Calculated properties

Nd2O2(SO4) [C2/c, no. 15] / r2SCAN+rVV10 / E_form: -3.0 eV per atom
copper iron fluoride (CuFeF5) [C2/m, no. 12] / r2SCAN+U / theoretical density: 3.96 g/cm3
sodium gadolinium indium bromide (NaGdIn2Br6) [C2, no. 5] / r²SCAN / cell volume per atom: 38 Å³ per atom
thallium copper zirconium selenide (TlCuZrSe3) [Cmcm, no. 63] / HSE06 / cell volume per atom: 24 Å³ per atom
lutetium bismuth chloride (LuBiCl6) [P21/m, no. 11] / r2SCAN+D4 / theoretical density: 4.98 g/cm3
Co-Ni-Ga compound Co4NiGa [P-6, no. 174] / r²SCAN / maximum local magnetic moment: 1.89 Bohr magnetons / magnetisation μ0M: 1.29 T / absolute value of the spin polarization at EF: 71 % / FM stabilisation energy against the most favourable competing order: 71 meV per magnetic atom
SrLaNi4P4 [P4/mmm], no spin / r²SCAN / cell volume per atom: 16 Å³ per atom
Fe3SbAs2O12 [I41md, no. 109] / r2SCAN+U / net spin moment: 0.0 μ_B/atom